La3Al2B3O12(100) slab (space group Ia-3d)
functional: r2SCAN
remark: perhaps lowered by a distortion
γ_surf: 1.08 J m-2

Hf2ON2 (space group P1), (11-3) surface
functional: r2SCAN+rVV10
γ_surf: 1.72 J m-2

Fe2Co4ZnAl(100) slab (space group P4/mmm)
functional: r2SCAN
γ_surf: 2.31 J m-2

MnAl2B (space group Pmmm), (001) surface
functional: r2SCAN
γ_surf: 1.08 J m-2

Ti2Si3As(001) slab (space group I-4m2)
functional: r2SCAN
γ_surf: 0.88 J m-2

LiScHf4Zr15O39 (space group P1), (100) surface
functional: r2SCAN
γ_surf: 1.27 J m-2

AcRuGe3 (space group Pm-3n), (210) surface
functional: r2SCAN
γ_surf: 0.99 J m-2

NaY2S3(0001) slab (space group P6_3/mmc)
functional: r2SCAN
γ_surf: 0.58 J m-2

Mo3PtN(100) slab (space group Pm-3m)
functional: r2SCAN
γ_surf: 2.40 J m-2

LiSiB(331) slab (space group F-43m)
functional: r2SCAN
remark: may be polar
γ_surf: 1.81 J m-2

Li2CuAl4Si2(001) slab (space group I4/mmm)
functional: r2SCAN
γ_surf: 0.40 J m-2

Ga15Al16Ge2As31(01-12) slab (space group R3m)
functional: r2SCAN
remark: may be polar
γ_surf: 1.00 J m-2

AcSi3(10-14) slab (space group R-3m)
functional: r2SCAN
γ_surf: 0.53 J m-2

Mg2ZrO4(210) slab (space group P4_122)
functional: r2SCAN
γ_surf: 1.50 J m-2

Zr2Pt7Au (space group Amm2), (001) surface
functional: PBEsol
γ_surf: 1.36 J m-2

ZrBr2(-111) slab (space group P-1)
functional: r2SCAN+rVV10
γ_surf: 0.28 J m-2

NaLiSc2Te4(01-15) slab (space group R-3m)
functional: r2SCAN+rVV10
γ_surf: 0.50 J m-2

LuBiS3(001) slab (space group C2/m)
functional: r2SCAN+rVV10
γ_surf: 0.13 J m-2

MoSn15Ge16Si32(201) slab (space group P-4)
functional: r2SCAN
remark: may be polar
γ_surf: 1.22 J m-2

CsScO(CN2) (space group P4/nmm), (001)-oriented surface
functional: r2SCAN+rVV10
γ_surf: 0.20 J m-2

MnRhB2(012) slab (space group P2_1/c)
functional: r2SCAN
γ_surf: 1.71 J m-2

Zn4TeSe2S(001) slab (space group I-42m)
functional: r2SCAN
γ_surf: 0.56 J m-2

pyrite FeS2 (space group Pa-3), (211) surface, no spin
functional: r2SCAN
remark: may be polar
γ_surf: 1.51 J m-2

RbReO4(011) slab (space group Pnma)
functional: r2SCAN+rVV10
γ_surf: 0.28 J m-2